{"compound": "Ta2B (ditantalum boride)", "space_group": "I4/m", "system": "(211) surface plane", "method": "r²SCAN", "WF [eV]": 4.51}
{"compound": "Zr3Zn2O", "space_group": "P4132", "system": "(310) surface", "method": "r²SCAN", "WF [eV]": 3.68}
{"compound": "XA-type CoFe2Si", "system": "(210) surface plane", "method": "r²SCAN", "WF [eV]": 4.34}
{"compound": "marcasite-type ruthenium dinitride", "system": "(101) surface plane", "method": "r²SCAN", "WF [eV]": 3.90}
{"compound": "CuPS", "space_group": "Pnma", "system": "(010) surface plane", "method": "r²SCAN", "WF [eV]": 5.28}
{"compound": "A15 Mo3Os", "space_group": "Pm-3n", "system": "(210) surface", "method": "r²SCAN+rVV10", "WF [eV]": 4.58}
{"compound": "PbNiMg4", "space_group": "Immm", "system": "(001) surface plane, spin-restricted", "method": "r²SCAN", "WF [eV]": 3.97}
{"compound": "Zn5Pd4La2", "space_group": "Fmmm", "system": "(133) surface plane", "method": "RPBE", "WF [eV]": 3.38}